Simulation summary

CuAg2O (C2/m) by LDA+U => volume 13 Å³ per atom
CdSnAsSb (Cc), +2% uniaxial strain along [001] by optPBE-vdW => volume 33 Å³ per atom
NbSi3C2Ge2 (P-4m2) by r2SCAN => volume 15 Å³ per atom
Ti2CrZn (P4/mmm) by SCAN => volume 15 Å³ per atom